Calculated properties

- Cs2Sn2Cl3Br3 (Pmm2), (001) biaxial strain, ε = +2.4%: r2SCAN d_max from Br to its first coordination shell 3.143 Å, out-of-plane strain ε⊥ for the (001) orientation -2.176 %
- In4Ga3AlN8 (Pm): LDA (remark: doubtful: it includes the strain energy of another functional's geometry) heat of formation -0.50 eV/atom